Co-Mn compound Co4Mn3 in R-3m, #166 by SevenNet-l3i5 (machine-learned potential) → elastic constant C44 74.64 GPa, Poisson's ratio (Hill average) 0.364, longitudinal speed of sound in a polycrystal 7.018 km/s, transverse speed of sound in a polycrystal 3.240 km/s, elastic Debye temperature 495.9 K
Sn2C9Si5 in R3m, #160 by PET-OMat-S (machine-learned potential) → elastic constant C44 87.08 GPa, Poisson's ratio (Hill average) 0.305, longitudinal speed of sound in a polycrystal 7.493 km/s, transverse speed of sound in a polycrystal 3.971 km/s, elastic Debye temperature 583.5 K
Mo-Ir-Zn compound Mo2Ir3Zn in P4/mmm, #123 by MACE-MPA-0 (machine-learned potential) → elastic constant C44 164.9 GPa, Poisson's ratio (Hill average) 0.278, longitudinal speed of sound in a polycrystal 5.447 km/s, transverse speed of sound in a polycrystal 3.023 km/s, elastic Debye temperature 409.2 K
CaAgCl4 (calcium silver chloride) in I4/mcm, #140 by SevenNet-l3i5 (machine-learned potential) → elastic constant C44 8.95 GPa, Poisson's ratio (Hill average) 0.363, longitudinal speed of sound in a polycrystal 3.918 km/s, transverse speed of sound in a polycrystal 1.817 km/s, elastic Debye temperature 208.2 K
NiAl2 in Fm-3m by PBEsol → elastic constant C44 53.40 GPa, Poisson's ratio (Hill average) 0.302, longitudinal speed of sound in a polycrystal 6.825 km/s, transverse speed of sound in a polycrystal 3.634 km/s, elastic Debye temperature 490.8 K
ZnHgSSe in R3m, #160 by Stillinger-Weber (force field) → elastic constant C44 25.20 GPa, Poisson's ratio (Hill average) 0.334, longitudinal speed of sound in a polycrystal 3.942 km/s, transverse speed of sound in a polycrystal 1.966 km/s, elastic Debye temperature 228.4 K
Zn4BeSe2Te3 in R3m, #160 by SevenNet-0 (machine-learned potential) → elastic constant C44 11.68 GPa, Poisson's ratio (Hill average) 0.362, longitudinal speed of sound in a polycrystal 3.610 km/s, transverse speed of sound in a polycrystal 1.680 km/s, elastic Debye temperature 190.8 K
Sc-Fe-Cu compound Sc3Fe2Cu in P4/mmm, #123 by MACE-MPA-0 (machine-learned potential) → elastic constant C44 37.33 GPa, Poisson's ratio (Hill average) 0.316, longitudinal speed of sound in a polycrystal 5.343 km/s, transverse speed of sound in a polycrystal 2.772 km/s, elastic Debye temperature 366.0 K
Sr-Ca-Cu compound Sr4CaCu in P4/mmm, #123 by r²SCAN → elastic constant C44 9.66 GPa, Poisson's ratio (Hill average) 0.299, longitudinal speed of sound in a polycrystal 3.018 km/s, transverse speed of sound in a polycrystal 1.617 km/s, elastic Debye temperature 153.5 K
CaSiCl6 in R-3, #148 by PET-MAD-S 1.6 (machine-learned potential) → elastic constant C44 24.46 GPa, Poisson's ratio (Hill average) 0.247, longitudinal speed of sound in a polycrystal 4.566 km/s, transverse speed of sound in a polycrystal 2.647 km/s, elastic Debye temperature 304.8 K
Hg2Cd2STe3 in P3m1, #156 by Stillinger-Weber (force field) → elastic constant C44 17.00 GPa, Poisson's ratio (Hill average) 0.322, longitudinal speed of sound in a polycrystal 3.250 km/s, transverse speed of sound in a polycrystal 1.664 km/s, elastic Debye temperature 175.9 K
Ni3AuCu2 in P6/mmm by PET-OMat-S (machine-learned potential) → elastic constant C44 42.32 GPa, Poisson's ratio (Hill average) 0.292, longitudinal speed of sound in a polycrystal 4.752 km/s, transverse speed of sound in a polycrystal 2.575 km/s, elastic Debye temperature 352.8 K
Y-Cu-In compound Y3Cu2In3 in P-62m, #189 by SevenNet-l3i5 (machine-learned potential) → elastic constant C44 28.34 GPa, Poisson's ratio (Hill average) 0.372, longitudinal speed of sound in a polycrystal 3.671 km/s, transverse speed of sound in a polycrystal 1.657 km/s, elastic Debye temperature 195.6 K
CaMnF6 (calcium manganese fluoride) in R-3, #148 by PBEsol → elastic constant C44 28.65 GPa, largest spin moment on one atom 2.683 μB, longitudinal speed of sound in a polycrystal 3.279 km/s, transverse speed of sound in a polycrystal 2.264 km/s, elastic Debye temperature 301.8 K
Ti-W compound Ti5W2 in I4/mmm, #139 by PET-OMat-S (machine-learned potential) → elastic constant C44 52.54 GPa, Poisson's ratio (Hill average) 0.363, longitudinal speed of sound in a polycrystal 4.462 km/s, transverse speed of sound in a polycrystal 2.069 km/s, elastic Debye temperature 270.3 K
Li-Cu compound LiCu3 in Pm-3m, #221 by rev-vdW-DF2 → elastic constant C44 60.80 GPa, Poisson's ratio (Hill average) 0.326, longitudinal speed of sound in a polycrystal 4.634 km/s, transverse speed of sound in a polycrystal 2.355 km/s, elastic Debye temperature 344.7 K
MnGa2Al6 in P-62m by r²SCAN → elastic constant C44 32.41 GPa, Poisson's ratio (Hill average) 0.290, longitudinal speed of sound in a polycrystal 6.055 km/s, transverse speed of sound in a polycrystal 3.295 km/s, elastic Debye temperature 440.0 K
Ni-In-Cu-Sn compound Ni2InCuSn4 in P-3m1, #164 by SevenNet-l3i5 (machine-learned potential) → elastic constant C44 24.40 GPa, Poisson's ratio (Hill average) 0.361, longitudinal speed of sound in a polycrystal 3.577 km/s, transverse speed of sound in a polycrystal 1.668 km/s, elastic Debye temperature 204.9 K
CaBNO5 in P3_121, #152 by SevenNet-l3i5 (machine-learned potential) → elastic constant C44 36.48 GPa, Poisson's ratio (Hill average) 0.294, longitudinal speed of sound in a polycrystal 7.464 km/s, transverse speed of sound in a polycrystal 4.034 km/s, elastic Debye temperature 622.3 K
Ni in R-3m, #166 by PET-OMat-S (machine-learned potential) → elastic constant C44 64.27 GPa, Poisson's ratio (Hill average) 0.321, longitudinal speed of sound in a polycrystal 5.917 km/s, transverse speed of sound in a polycrystal 3.036 km/s, elastic Debye temperature 458.1 K [experimental value: Ni (Fm-3m): longitudinal speed of sound 5608 m/s (293 K, unmagnetized, soft), transverse speed of sound 2929 m/s (293 K, unmagnetized, soft), Debye temperature 440 K (calorimetric, fit at T near theta/2); Ni (fcc, Fm-3m): Poisson's ratio 0.31]
VSnO2 (vanadium tin oxide) in R-3m, #166 by MACE-MPA-0 (machine-learned potential) (remark: doubtful: the cell is unstable against strain in DFT) → elastic constant C44 37.98 GPa, Poisson's ratio (Hill average) 0.317, longitudinal speed of sound in a polycrystal 5.629 km/s, transverse speed of sound in a polycrystal 2.916 km/s, elastic Debye temperature 402.1 K
CuGdOSe in P4/nmm, #129 by PBEsol → elastic constant C44 32.85 GPa, largest spin moment on one atom 6.830 μB, Poisson's ratio (Hill average) 0.301, longitudinal speed of sound in a polycrystal 4.228 km/s, transverse speed of sound in a polycrystal 2.254 km/s, elastic Debye temperature 296.9 K
Mn-Ni-Mg compound MnNi6Mg in P-6m2, #187 by PET-OMat-S (machine-learned potential) → elastic constant C44 57.53 GPa, Poisson's ratio (Hill average) 0.298, longitudinal speed of sound in a polycrystal 5.550 km/s, transverse speed of sound in a polycrystal 2.977 km/s, elastic Debye temperature 437.0 K
Co-Pb compound Co2Pb5 in R-3m, #166 by MACE-MPA-0 (machine-learned potential) → elastic constant C44 29.72 GPa, Poisson's ratio (Hill average) 0.353, longitudinal speed of sound in a polycrystal 2.586 km/s, transverse speed of sound in a polycrystal 1.233 km/s, elastic Debye temperature 140.9 K